DFT results

The (112̄0) surface of V₄InC₂Sb (P6̄m2, hexagonal) (t_film = 6.1 Å) was studied in hybrid DFT (HSE06), where its calculated bandgap equals 0.00 eV.